First-principles data

Bi2 Hf3 Mn1 Sc3 (P6̄2m) by HSE06 -> DOS within ~0.4 eV of EF 0.495 states/eV per atom, spin polarisation near the Fermi level 41.96 %, largest atomic spin magnetic moment 3.158 μB